Computed values

NiAl4 (I4/m), -1.2% biaxial strain in the (001) plane by hybrid DFT (HSE06) => calculated E$_{gap}$ 0.0 eV
Zn$_2$Cd$_2$MgO$_5$ (Cc) by hybrid DFT (HSE06) => calculated E$_{gap}$ 2.0 eV
BaRb$_2$SiSe$_4$ (I-42m) by HSEsol => calculated E$_{gap}$ 2.9 eV
MnTlFrF$_5$ (Pmmm) by hybrid DFT (HSE06) => calculated E$_{gap}$ 4.2 eV